{"formula": "bare monoclinic HfO2(001)", "case": "surface O atom (bonded to 2 Hf, and to Ta of the adsorbate; 0.1 Å above the adsorbate-free surface's top heavy atom) beside reacted Ta(NMe2)5 (split into C8H24N4Ta (on Hf and O) and C2H6N (on Hf)), coverage 0.95 per nm²", "xc": "r²SCAN+rVV10", "remark": "the surface is metastable, as it has a lower form; includes a rearrangement of the slab; other products may be lower", "shortest bond length O-Hf [Å]": 2.05, "longest bond length O-Hf [Å]": 2.26, "bond length O-Ta (to the adsorbate) [Å]": 2.04}